DFT results

Compound; Symmetry; Theory; Computed absolute difference between the G0W0+SOC band gap and 1.7 eV [eV]
BaHgSe2; Cmc21; derived from G0W0@r²SCAN (with r²SCAN's spin-orbit coupling added); 0.08